| Crystal | System | Method | Remark | Closest nonbonded contact between adsorbate Zn and surface N [Å] | Largest change in zinc-carbon bond length on adsorption [Å] |
|---|---|---|---|---|---|
| ZnEt2 adsorbed on GaN(0001), with NH2 on three in four of the top Ga atoms and NH3 on the rest | intact molecule, surface coverage 0.95 nm^-2 | r2SCAN+rVV10 | the slab has an unscreened polarization field | 2.93 | 0.011 |